## Pt$_{2}$GaSb (Pmn2$_{1}$, #31)
WC results
density of states within about 0.2 eV of the Fermi level: 0.257 states/eV per atom

## Al2Ti (Fm-3m), (111) surface, 7.1 Å film
DFT-PBEsol results
remark: doubtful: the cells may differ in a second way, such as a distortion that only some of them made, so their differences needn't come from the stated change
density of states within about 0.2 eV of the Fermi level: 0.995 states/eV per atom

## Cu, (110) slab, thickness ≈ 9 Å, Pd substituted for the outermost Cu
DFT (r2SCAN) results
remark: doubtful
density of states within about 0.2 eV of the Fermi level: 0.427 states/eV per atom

## TiPtSi$_{2}$ (Pmn2$_{1}$, #31), (100) slab, d$_{slab}$ = 6.0 Å
DFT-PBE results
density of states within about 0.2 eV of the Fermi level: 0.616 states/eV per atom

## ZrTa2C3 (P-3m1), (10-10) surface, 5.5 Å film
DFT-PBEsol results
density of states within about 0.2 eV of the Fermi level: 0.546 states/eV per atom

## MnCoAl$_{2}$ (P4/mmm, #123), (110) slab, d$_{slab}$ = 5.9 Å
DFT-PBEsol results
density of states within about 0.2 eV of the Fermi level: 0.893 states/eV per atom
spin polarisation near the Fermi level: -21.97 %
largest spin moment on one atom: 2.944 μB

## CaMg (R$\bar{3}$m, #166), (11$\bar{2}$0) slab, d$_{slab}$ = 14.8 Å
DFT-PBE results
remark: doubtful
density of states within about 0.2 eV of the Fermi level: 1.042 states/eV per atom

## NaCl-type CdSe
DFT-PBEsol results
remark: doubtful
density of states within about 0.2 eV of the Fermi level: 0.195 states/eV per atom